| compound | symmetry | functional | result |
|---|---|---|---|
| AlN3Ti4 | P63/mmc | DFT (r2SCAN) | r2SCAN logarithmically averaged phonon energy ħω_log 36.3 meV; r2SCAN product λ⟨ω²⟩ of EPC constant and mean square phonon frequency 240 meV² |
| N6Pr3Re2 | I4/mmm | DFT (r2SCAN) | r2SCAN logarithmically averaged phonon energy ħω_log 10.7 meV; intrinsic London penetration depth calculated with r²SCAN 71 nm; coherence length ξ of the defect-free superconductor calculated with the r2SCAN functional 17 nm; relative spread of the superconducting gap Δk across the Fermi surface in r2SCAN 65 %; r2SCAN product λ⟨ω²⟩ of EPC constant and mean square phonon frequency 940 meV² |
| IrSiZr | Pnma | DFT (r2SCAN) | r2SCAN logarithmically averaged phonon energy ħω_log 16.8 meV; intrinsic London penetration depth calculated with r²SCAN 88 nm; coherence length ξ of the defect-free superconductor calculated with the r2SCAN functional 53 nm; relative spread of the superconducting gap Δk across the Fermi surface in r2SCAN 28 %; r2SCAN product λ⟨ω²⟩ of EPC constant and mean square phonon frequency 330 meV² |
| Al3Dy2Si2 | C2/m | DFT (r2SCAN) | r2SCAN logarithmically averaged phonon energy ħω_log 22.0 meV; r2SCAN product λ⟨ω²⟩ of EPC constant and mean square phonon frequency 207 meV² |